First-principles data

Task: estimate the DFT (r2SCAN) result for NpH2 (Fm-3m).
Answer: density 10.4 g/cm³
Measurements on NpH2 (Fm-3m) find a density of 10.41 g/cm³ (fluorite).

Q: What does DFT (r2SCAN) give for Zn2ScAsO6 (C2/c)?
A: The mean Bader basin volume (Zn) is 10.3 Å³, the mean Bader basin volume (Sc) is 8.4 Å³, the mean Bader basin volume (As) is 6.0 Å³ and the mean Bader basin volume (O) is 12.5 Å³.